Computed values

compound & case & functional & remark & Bader atomic charge q(O) in the electronic ground state [e] \\
\hline
amorphous HfO$_{2}$ with 6.7 F atoms/nm² & O atom (bonded to Mo, and to Hf of the surface; one of 2 alike) of intact adsorbed MoO2Cl2, θ = 0.84 nm⁻² & r2SCAN on r2SCAN+rVV10 geometries & one small patch, and a learned potential made the glass; the surface is metastable, as it has a lower form; at best metastable, as a reacted form is lower & -0.87 \\